1. rhombohedral Mg5PbSSe5 (space group R3): LDA stiffness matrix element C13 37.02 GPa, stiffness matrix element C33 49.87 GPa, stiffness matrix element C44 13.27 GPa, VRH Poisson's ratio 0.389, longitudinal sound speed in the polycrystalline material 3.901 km/s, aggregate shear-wave velocity V_S 1.665 km/s
2. TaCrIr6 (space group P4/mmm): LDA stiffness matrix element C13 253.4 GPa, stiffness matrix element C33 591.4 GPa, stiffness matrix element C44 286.5 GPa, maximum site-projected spin moment 1.309 Bohr magnetons, magnetocrystalline anisotropy K per atom (K > 0 for an easy axis) -0.210 meV atom⁻¹, K_u -2.426 MJ/m³
3. CrIrGa (space group P3m1): PBEsol (remark: doubtful) stiffness matrix element C13 130.9 GPa, stiffness matrix element C33 353.8 GPa, stiffness matrix element C44 52.05 GPa, maximum site-projected spin moment 2.216 Bohr magnetons, VRH Poisson's ratio 0.357, longitudinal sound speed in the polycrystalline material 4.764 km/s
4. tetragonal Sr4ZnCdSi4O2S12 (space group P-4): HSE06 stiffness matrix element C13 23.22 GPa, stiffness matrix element C33 75.33 GPa, stiffness matrix element C44 8.91 GPa, VRH Poisson's ratio 0.332, longitudinal sound speed in the polycrystalline material 4.578 km/s, aggregate shear-wave velocity V_S 2.294 km/s
5. tetragonal Mg2SnSe4 (space group I-42m): PBEsol stiffness matrix element C13 23.83 GPa, stiffness matrix element C33 35.01 GPa, stiffness matrix element C44 19.56 GPa, VRH Poisson's ratio 0.307, longitudinal sound speed in the polycrystalline material 3.093 km/s, aggregate shear-wave velocity V_S 1.632 km/s
6. tetragonal VIr (space group P4/mmm), lattice parameters set to VCu values: PBEsol stiffness matrix element C13 339.3 GPa, stiffness matrix element C33 539.5 GPa, stiffness matrix element C44 167.8 GPa, VRH Poisson's ratio 0.372, longitudinal sound speed in the polycrystalline material 6.272 km/s, aggregate shear-wave velocity V_S 2.832 km/s
7. CrRh12Zn3 (space group P4/mmm): PBEsol stiffness matrix element C13 204.9 GPa, stiffness matrix element C33 327.6 GPa, stiffness matrix element C44 134.8 GPa, maximum site-projected spin moment 1.090 Bohr magnetons, VRH Poisson's ratio 0.317, longitudinal sound speed in the polycrystalline material 5.790 km/s
8. CeRuSbO (space group P4/nmm): PBEsol stiffness matrix element C13 78.50 GPa, stiffness matrix element C33 98.92 GPa, stiffness matrix element C44 59.13 GPa, maximum site-projected spin moment 0.585 Bohr magnetons, VRH Poisson's ratio 0.286, longitudinal sound speed in the polycrystalline material 4.371 km/s
9. tetragonal Fe4IrCoSi2 (space group P-4m2): r2SCAN stiffness matrix element C13 197.3 GPa, stiffness matrix element C33 282.7 GPa, stiffness matrix element C44 142.2 GPa, maximum site-projected spin moment 2.935 Bohr magnetons, VRH Poisson's ratio 0.321, longitudinal sound speed in the polycrystalline material 6.041 km/s
10. hexagonal Pd2BiTe (space group P-6m2): HSE06 stiffness matrix element C13 75.51 GPa, stiffness matrix element C33 159.0 GPa, stiffness matrix element C44 30.57 GPa, VRH Poisson's ratio 0.385, longitudinal sound speed in the polycrystalline material 3.650 km/s, aggregate shear-wave velocity V_S 1.578 km/s
11. tetragonal Hf2MnFeIr2Al2 (space group P-4m2): rVV10 stiffness matrix element C13 144.3 GPa, stiffness matrix element C33 291.6 GPa, stiffness matrix element C44 99.99 GPa, maximum site-projected spin moment 0.985 Bohr magnetons, magnetocrystalline anisotropy K per atom (K > 0 for an easy axis) -0.062 meV atom⁻¹, K_u -0.653 MJ/m³
12. tetragonal CoPd3 (space group P4/nmm): PBEsol stiffness matrix element C13 175.7 GPa, stiffness matrix element C33 268.7 GPa, stiffness matrix element C44 94.59 GPa, maximum site-projected spin moment 1.885 Bohr magnetons, VRH Poisson's ratio 0.343, longitudinal sound speed in the polycrystalline material 5.160 km/s [experimental value: CoPd3 (phase not stated): ordered moment 2 μB (for Co, neutron diffraction)]
13. tetragonal CaGdSeS (space group P4mm): r2SCAN (remark: not the ground state) stiffness matrix element C13 19.32 GPa, stiffness matrix element C33 174.2 GPa, stiffness matrix element C44 33.22 GPa, maximum site-projected spin moment 7.058 Bohr magnetons, VRH Poisson's ratio 0.234, longitudinal sound speed in the polycrystalline material 4.949 km/s
14. tetragonal TiMnPd6 (space group P4/mmm), under an applied pressure of 10 GPa: r2SCAN stiffness matrix element C13 197.7 GPa, stiffness matrix element C33 289.2 GPa, stiffness matrix element C44 125.2 GPa, maximum site-projected spin moment 4.205 Bohr magnetons, VRH Poisson's ratio 0.335, longitudinal sound speed in the polycrystalline material 5.573 km/s
15. hexagonal NbMoC2 (space group P-6m2): r2SCAN stiffness matrix element C13 149.5 GPa, stiffness matrix element C33 798.0 GPa, stiffness matrix element C44 134.3 GPa, VRH Poisson's ratio 0.279, longitudinal sound speed in the polycrystalline material 8.143 km/s, aggregate shear-wave velocity V_S 4.510 km/s
16. hexagonal IrCo5 (space group P-62m): r2SCAN stiffness matrix element C13 142.5 GPa, stiffness matrix element C33 440.2 GPa, stiffness matrix element C44 99.51 GPa, maximum site-projected spin moment 1.925 Bohr magnetons, VRH Poisson's ratio 0.319, longitudinal sound speed in the polycrystalline material 5.639 km/s
17. tetragonal HgIn2S4 (mercury thioindate) (space group I-4): PBEsol stiffness matrix element C13 24.67 GPa, stiffness matrix element C33 44.27 GPa, stiffness matrix element C44 23.35 GPa, VRH Poisson's ratio 0.277, longitudinal sound speed in the polycrystalline material 3.120 km/s, aggregate shear-wave velocity V_S 1.734 km/s
18. WC2 (space group R-3m): HSE06 stiffness matrix element C13 271.1 GPa, stiffness matrix element C33 659.4 GPa, stiffness matrix element C44 97.39 GPa, VRH Poisson's ratio 0.311, longitudinal sound speed in the polycrystalline material 6.926 km/s, aggregate shear-wave velocity V_S 3.630 km/s
19. trigonal Nb2Co4Al3 (space group P-3m1): PBEsol stiffness matrix element C13 108.3 GPa, stiffness matrix element C33 329.8 GPa, stiffness matrix element C44 33.54 GPa, maximum site-projected spin moment 0.944 Bohr magnetons, VRH Poisson's ratio 0.371, longitudinal sound speed in the polycrystalline material 5.975 km/s
20. trigonal Mg2Ga2S2Se3 (space group P-3m1): r²SCAN+D3(BJ) stiffness matrix element C13 12.21 GPa, stiffness matrix element C44 14.11 GPa, VRH Poisson's ratio 0.253
21. Cr4Zn2CS (space group P-3m1): PBEsol (remark: not the ground state) stiffness matrix element C13 133.1 GPa, stiffness matrix element C33 327.1 GPa, stiffness matrix element C44 108.9 GPa, maximum site-projected spin moment 0.645 Bohr magnetons, VRH Poisson's ratio 0.248, longitudinal sound speed in the polycrystalline material 6.701 km/s
22. tetragonal MgCu2SiSe4 (space group I-42m): r2SCAN stiffness matrix element C13 54.33 GPa, stiffness matrix element C33 83.32 GPa, stiffness matrix element C44 35.84 GPa, VRH Poisson's ratio 0.327, longitudinal sound speed in the polycrystalline material 4.649 km/s, aggregate shear-wave velocity V_S 2.360 km/s
23. rhombohedral MgIn2CdCl6 (space group R3): PBEsol stiffness matrix element C13 21.87 GPa, stiffness matrix element C33 30.17 GPa, stiffness matrix element C44 7.48 GPa, VRH Poisson's ratio 0.417, longitudinal sound speed in the polycrystalline material 3.133 km/s, aggregate shear-wave velocity V_S 1.181 km/s
24. rhombohedral Cd3MgSe4 (space group R3m): r2SCAN stiffness matrix element C13 35.42 GPa, stiffness matrix element C33 81.65 GPa, stiffness matrix element C44 13.65 GPa, VRH Poisson's ratio 0.360, longitudinal sound speed in the polycrystalline material 3.797 km/s, aggregate shear-wave velocity V_S 1.778 km/s